At the RPBE level, diffusion of Ag along the Cu(111)–α-quartz SiO2(0001) coincidence boundary, SiO2 being O-terminated (matched at 4:1 surface cells, rotated by 0°, SiO2 strained by 2.8% and 2.8%) (remark: the same calculation in r2SCAN missed its lab check; an idealized interface) shows a migration energy of the Ag–vacancy pair on Cu sites along [-101] of 0.92 eV, a migration energy of the Ag–vacancy pair on Cu sites along [1-21] of 0.92 eV, an activation energy for migration of the Ag interstitial or interstitialcy along [-101] of 1.56 eV and an activation energy for migration of the Ag interstitial or interstitialcy along [1-21] of 1.56 eV.
At the RPBE level, Ag diffusion along the coincidence interface of Cu(111) with N-terminated wurtzite AlN(000-1) (matched at 13:9 surface cells, rotated by 13.9°, AlN strained by -2.2% and -2.2%) (remark: the same calculation in r2SCAN missed its lab check; an idealized interface; the cell's two interfaces act on each other across the thin layer) shows a migration energy of the Ag–vacancy pair on Cu sites along [-101] of 1.30 eV, a migration energy of the Ag–vacancy pair on Cu sites along [1-21] of 1.30 eV, an activation energy for migration of the Ag interstitial or interstitialcy along [-101] of 0.68 eV and an activation energy for migration of the Ag interstitial or interstitialcy along [1-21] of 0.68 eV.